gas-phase reaction TaCl4(NMe2) → TaCl4 + NMe2 by a collision-limit estimate on ωB97M(2)//PBE0-D3(BJ) (remark: not checked against measurements) => log10 of the upper limit to the high-pressure-limit rate constant (s⁻¹) at 200 °C -15.9, log10 of the upper limit to the high-pressure-limit rate constant (s⁻¹) at 300 °C -9.8, log10 of the upper limit to the high-pressure-limit rate constant (s⁻¹) at 400 °C -5.6